Calculated properties

[r2SCAN] aluminum nitride (AlN), N–Sc complex (N_i–Sc_Al), q = -3: Bader charge on a single Al atom at 4.7 Å from the defect centre = 2.39 e